First-principles data

1. AuI (P42/ncm), sheet, 1 layer: r²SCAN+rVV10 valence band maximum below the vacuum level 5.09 eV
2. CoSb₃ skutterudite: r2SCAN unit cell dimension a 9.052 Å [experimental value: a = 9.037 Å (skutterudite)]
3. BaSrCuO3 (Imm2), (010) surface, 4.0 Å film: SevenNet-l3i5 (machine-learned potential) surface energy γ 0.60 J m⁻²
4. Hf₄Al₂CN (P-3m1, No. 164): PBE density of states within about 0.4 eV of the Fermi energy 0.339 states/eV per atom